[r2SCAN] Ca₂NiAg in P4/mmm (remark: the magnetic order is undecided): net magnetic moment = 0.00 μB per atom
[r2SCAN] V3SnC in Pm-3m, (111) surface: surface energy = 2.01 J/m²
[r2SCAN] Cu₂RhTiO₆ in P1̄: density = 5.96 g/cm³, energy above competing phases = 75 meV/atom, cohesive energy = 5.01 eV/atom, states at Fermi level = 0.18 per eV per atom
[r2SCAN+rVV10] Si₂Sb₃ in P2₁/m: volume = 26.9 Å³ per atom